DFT results

* orthorhombic Zr3Pb2CaO9 (space group Amm2, orthorhombic), +2% [010] uniaxial strain: MACE-MPA-0 (machine-learned potential) strain energy E_s 3.105 meV atom⁻¹, uniaxial stress (tension positive) 3.297 GPa
* orthorhombic ZrPbO3 (space group Amm2, orthorhombic), under biaxial strain of +2% in the (001) plane, other dimensions fixed: PET-MAD-S 1.6 (machine-learned potential) strain energy E_s 12.15 meV atom⁻¹, mean in-plane normal stress in the tension-positive convention 6.359 GPa
* YScIn2N4 (space group Pm), +3% biaxial strain in the (001) plane: PET-OMAD-S (machine-learned potential) strain energy E_s 25.20 meV atom⁻¹, mean in-plane normal stress in the tension-positive convention 10.25 GPa
* Al2NiO4 spinel, +1.5% [110] uniaxial strain: rigid-ion Morse (force field) strain energy E_s 1.450 meV atom⁻¹, uniaxial stress (tension positive) 3.278 GPa